{"compound": "sodium hexafluorostannate(IV)", "space_group": "P-31m", "system": "point defect O_F, 1 in 36", "method": "PBEsol", "net spin magnetic moment per cell [μ_B]": 1, "largest atomic spin magnetic moment [μ_B]": 0.846}
{"compound": "HfW2MoSi8", "space_group": "Fmmm", "system": "As substituting for Si (next to 1 Mo, 5 Si and 4 W), 1 in 16", "method": "PBEsol", "ΔE_sub [eV]": 0.66}
{"compound": "ScY3O6", "space_group": "Cmc21", "system": "neutral point defect Sc_Y (6-fold site), 40-atom cell, from the pure elements", "method": "SevenNet-l3i5 (machine-learned potential)", "defect formation energy [eV]": 0.27}
{"compound": "BeLi2Ge", "space_group": "Imm2", "method": "SevenNet-l3i5 (machine-learned potential)", "Hill-averaged shear modulus G_H [GPa]": 30.94, "Young's modulus E in the Hill approximation [GPa]": 81.36, "elastic constant C11 [GPa]": 105.5, "elastic constant C12 [GPa]": 56.98, "elastic constant C44 [GPa]": 36.42, "Hill-averaged Poisson ratio": 0.315}
{"compound": "Pd2PtHf", "space_group": "Cmcm", "method": "PBEsol", "atomic volume [Å^3/atom]": 15.6}
{"compound": "Ba4P2O(110) surface", "space_group": "Cmce", "system": "16.2 Å film", "method": "HSE06", "calculated lowest direct band-gap energy E_dir [eV]": 1.546}
{"compound": "Al5Ni2Co2Ru", "space_group": "Cm", "method": "PBEsol", "remark": "doubtful: it relaxed to a cell whose proportions differ from the given one's by over 8%; without LO-TO splitting", "highest Γ-point phonon frequency [cm-1]": 364}
{"compound": "Mo3Nb2Ti(010) surface", "space_group": "Cmm2", "system": "9.0 Å film", "method": "PBEsol", "E_vac − E_F [eV]": 4.61}